Simulation summary

With LDA, we obtain for a (100) slab of orthorhombic S2SeY2 (No. 71) (12.0 Å film) a surface energy per unit area of 1.2 J m-2.
With GGA-PBEsol, we obtain for neutral v_Y (site 2 of 3) in tetragonal In4RuY5 (No. 123) (40-atom cell, from the pure elements) a defect formation energy of 1.7 eV.
With PET-OMat-S (machine-learned potential), we obtain for a (0001) slab of hexagonal plutonium trichloride (PuCl3) (No. 176) (8.3 Å film) a surface energy per unit area of -0.1 J m-2.
With r2SCAN0, we obtain for Al_Ga (4-fold site) in inverse spinel copper(II) gallate (No. 74) (1 in 8) a theoretical maximum bandgap in the neighbourhood of the Fermi energy of 4.518 eV, a theoretical gap between the highest occupied and lowest unoccupied levels of 4.518 eV, a net magnetic moment of the simulation cell (spin only) of 4 μB and a maximum site-projected spin moment of 0.803 μB. In the lab, CuGa2O4 (amorphous) shows an optical gap of 3.59 eV (film, as-deposited by RF sputtering, not crystallized, Tauc plot).
With HISS, we obtain for a (101) slab of tetragonal CaPt3Sc2 (No. 123) (12.4 Å film) a theoretical E_gap of 0.0 eV.
With vdW-DF2, we obtain for neutral v_Ir in tetragonal Ir2MoTa (No. 123) (32-atom cell, from the pure elements) a defect formation energy of 2.9 eV.
Calculations on monoclinic Mg4S3SnTe2 (No. 8) with MN15-L yield a median photon energy hν for optical transitions of 4.710 eV.
With v2-sregTM, we obtain for tetragonal As4AuCu3La2 (No. 115) (remark: doubtful) a DOS within ~0.4 eV of E_F of 0.217 states/eV per atom.
Calculations on a (110) slab of cubic AgAuScY (No. 216) (9.8 Å film) with GGA-PBEsol yield a theoretical E_gap of 0.0 eV.
Calculations on orthorhombic CGeY3 (No. 63) with r2SCAN+SOC yield a DOS within ~0.4 eV of E_F of 0.663 states/eV per atom.
Calculations on monoclinic Cu2HfSSe2 (No. 12) with GGA-PBEsol yield a speed of sound (shear waves, polycrystal) of 1.898 km/s and a Debye characteristic temperature from elastic data of 234.9 K.
Calculations on a (001) slab of tetragonal MgRhZn (No. 139) (20.4 Å film) with r²SCAN yield a theoretical E_gap of 0.0 eV.
Calculations on Sn_Ta in CuAl2-type NiTa2 (1 in 16) with PET-OMat-S (machine-learned potential) yield a substitution energy E_sub of 0.5 eV.
With GGA-PBEsol, we obtain for monoclinic Hf3Nb4Ta4Zr (No. 8) an atomic volume of 19 Å³/atom.
With BEEF-vdW, we obtain for monoclinic Al3Ga4N3P4 (No. 8) a theoretical gap between the highest occupied and lowest unoccupied levels of 0.000 eV.
With r2SCAN+SOC, we obtain for Se substituting for Te in Zr3Te (P4/mmm) (1 in 8) a substitution energy E_sub of -0.2 eV.